First-principles data

Calculations on Si2Ge3C (Imm2) with GGA-PBEsol (remark: without LO-TO splitting) yield a top optical phonon of 644 cm-1.